Within r2SCAN, tetragonal Al2S3 (space group I41md) is found to have a lattice parameter a of 6.742 Å and a lattice parameter c of 10.58 Å.

Within PBEsol, a (111) thin film of WNb (ca. 7 Å thick) is found to have a lattice parameter a of 4.526 Å, an average nearest-neighbour interatomic distance of 2.655 Å and a thickness d from the bottommost to the topmost atom of 6.181 Å.

Within r2SCAN+D3(BJ)-ATM+SOC, the (010) surface of Pd5Ag (space group Cmmm) (5.9 Å film) (remark: doubtful: it includes the strain energy of another functional's geometry) is found to have a surface energy of 2.0 J/m^2.

Within r2SCAN, a neutral N vacancy (next to 6 Ti) in HfTiInN (space group P-3m1) (32-atom cell, from the pure elements) is found to have a defect formation energy of 4.8 eV.

A Ca substitutional on Pt in rhombohedral PtTe (space group R-3m) (x_Ca = 7.14%) was studied in LDA, where its density of states N(E) averaged over approximately EF ± 0.4 eV equals 0.537 states/eV per atom.

Within r2SCAN, the (110) surface of WCrB2 (space group I41md) (5.3 Å film) is found to have an average nearest-neighbour interatomic distance of 1.993 Å, a film thickness measured between the outermost atomic centers of 4.401 Å and a separation of the closest pair of atoms of 1.753 Å.

orthorhombic Li9SiGe2 (space group Immm) was studied in PBEsol, where its density equals 2.212 g/cc, its average nearest-neighbour interatomic distance equals 2.666 Å, its lattice parameter a equals 4.366 Å, its lattice parameter c equals 13.09 Å and its average distance d_avg from Si to the 8 nearest atoms equals 2.666 Å.

Within r2SCAN+rVV10, Cs2SnHg2Te4 (space group C2/m) is found to have an enthalpy of formation of -0.6 eV/atom.

Within r2SCAN+SOC, orthorhombic PdTa3 (100) (space group Cmmm) (8.6 Å thick layer) is found to have a calculated Eg of 0.0 eV.

The (100) surface of BaSrSi (space group Pnma) (8.4 Å film) was studied in HISS+SOC, where its calculated minimum vertical band gap equals 0.472 eV.

Within SOGGA11, a neutral Sr vacancy (next to 1 Au, 8 Sn and 5 Sr) in Sr5Au2Sn5 (space group C2/m) (36-atom cell, from the pure elements) (remark: doubtful: it includes the strain energy of another functional's geometry) is found to have a defect formation energy of 2.0 eV.

Within r2SCAN, orthorhombic Pb3S2Se (100) (space group Immm) (8.4 Å thick layer) is found to have a VBM depth below vacuum of 4.7 eV.